First-principles data

When Fe2SBr2 in C2/m is calculated with r2SCAN meta-GGA, the largest atomic moment is 3.39 μB, the magnetisation is 0.00 T and the lead of parallel spins over the best other order is -126 meV per magnetic atom. When Ta3Te5 in P21/m is calculated with r2SCAN+rVV10 (remark: the magnetic order is undecided), the largest atomic moment is 0.21 μB, the magnetisation is 0.01 T, the size of the spin polarisation at Fermi level is 19 % and the lead of parallel spins over the best other order is 1 meV per magnetic atom.